Calculated properties

[SOGGA] tetragonal CaIr2Zr [P4/mmm], (001) biaxial strain, ε = -1.5%: volume = 17.9 Å³/atom
[r2SCAN+rVV10] CsHg2InSe4 [I222]: volume = 33.0 Å³/atom
[r2SCAN+SOC] tetragonal Al2PtRu3Ti2 [P4/mmm]: volume = 14.1 Å³/atom
[DFT (r2SCAN)] cubic CdCu3 [Pm-3m]: volume = 13.6 Å³/atom